r²SCAN ΔSCF on r²SCAN+rVV10 geometries run on bare Co(0001), surface Co atom (bonded to 9 Co, and to F of the adsorbate; level with the adsorbate-free surface's top heavy atom; one of 7 alike) beside the adsorbed product of the step WF6 → WF5* + F*, coverage 1.19 per nm² (remark: its lab check passed, but had no case like this; its calibration, in a metal, may not carry over; the product may have lower forms; about the mean of a spin-split line) finished: core-level Co 2p3/2 binding energy (from the Fermi level, calibrated to one measured line) = 778.32 eV